Formula & Case & Method & Remark & Result \\
\hline
Ne–Mg pair (neutral atoms, isolated) & lowest electronic state found, spin-unrestricted & scalar-relativistic r2SCAN & - & net number of unpaired spins (0.9 Å apart) 0.00; net number of unpaired spins (1 Å apart) 0.00; net number of unpaired spins (1.1 Å apart) 0.00; net number of unpaired spins (1.2 Å apart) 0.00; net number of unpaired spins (1.3 Å apart) 0.00; net number of unpaired spins (1.4 Å apart) 0.00 \\
initially bare bixbyite In2O3(111), after adsorbing 10.1 HCl per nm² & 1.78 nm² cell & r2SCAN+rVV10 & a rebuilt layer, which a real surface needn't reach; from a provisional projection & mean ICOHP of the intact back bonds to O before the modification (lifted surface In bonded to 5 Cl of the added atoms) -4.77 eV; mean ICOHP of the intact back bonds to O after the modification (lifted surface In bonded to 5 Cl of the added atoms) -2.47 eV \\
wurtzite AlN alloyed with Ca and Si at 16.7% and 16.7% of the cation sites, respectively & (0001) film at -1% biaxial strain, one quasi-random Al32Ca8Si8N48 cell, single domain & GGA-PBEsol & not checked against measurements & piezoelectric constant e31 -0.68 C/m²; piezoelectric constant e15 -0.46 C/m²; piezoelectric constant e31,f of a clamped film -1.03 C/m² \\
Ti in place of one Al atom in the top plane of the Al-terminated γ-TiAl(110) surface & indices of the four-atom cell & RPBE on rescaled rev-vdW-DF2 geometries & the same calculation in rev-vdW-DF2 missed its lab check on pure metals & substitution energy (Ti taken from solid Ti, Al returned to solid Al) 0.90 eV; segregation energy (from the like site 5.5 Å deep, negative if this site is favored) -0.01 eV \\